Calculated properties

* near-interface V_P at the Al$_{2}$O$_{3}$/InP(001) interface, In-terminated, 2.0 Å into the InP from interface 1, its upper cation-terminated (001) face against Al$_{2}$O$_{3}$: TASK (remark: one site in one model; includes a wider rearrangement of the stack; the same calculation in HSE06 missed its lab check) (+1/0) charge transition level above the VBM of InP 0.94 eV, (0/-1) charge transition level above the VBM of InP 1.15 eV